## Ti3Ru2Pb2 [I4/mmm, tetragonal]
r²SCAN results
formation energy: -0.4 eV per atom

## Pb2BeSi2O7 [P42/mnm, tetragonal]
r²SCAN results
formation energy: -2.4 eV per atom

## CmN [Fm-3m, cubic]
r²SCAN results
formation energy: -1.6 eV per atom

## SrY8Si9 [Cmcm, orthorhombic]
LDA results
formation energy: -0.9 eV per atom